Compound & Symmetry & Theory & Mean distance from the Y site to its first shell of neighbours [Å] \\
\hline
YAlO3 & Cm & PBEsol & 2.246 \\